Simulation summary

According to r2SCAN+rVV10, the 180° (010) wall between ferroelectric domains of Pca21 orthorhombic Hf$_{0.5}$Zr$_{0.5}$O$_2$ (with the tetragonal pattern reversed and the polar layers in register, which is locally Pbca, cations ordered in planes that alternate along c, at -2% biaxial strain across the polar axis) has a mean Hf bond length inside a domain of 2.126 Å, a mean Zr bond length inside a domain of 2.142 Å, a mean bond length of Hf at the wall of 2.125 Å, a mean bond length of Zr at the wall of 2.140 Å, an average Hf bond length in the activated state for wall propagation of 2.164 Å and an average Zr bond length in the activated state for wall propagation of 2.175 Å.